First-principles data

We ran PET-OMat-S (machine-learned potential) on Al$_3$Ga$_3$As$_4$Sb$_2$ [#8] and found that its isotropic shear modulus μ (Hill approximation) is 35.13 GPa, its isotropic Young's modulus in the Voigt–Reuss–Hill (VRH) scheme is 87.31 GPa, its highest zone-center phonon frequency of the computed cell is 335.6 cm-1, its E$_{mix}$ (ref. Al$_3$As$_2$Sb and Ga$_3$As$_2$Sb, both Imm2) is 1.156 meV atom⁻¹, its isotropic Poisson ratio (VRH) is 0.243 and its empirical-model Hv is 5.304 GPa.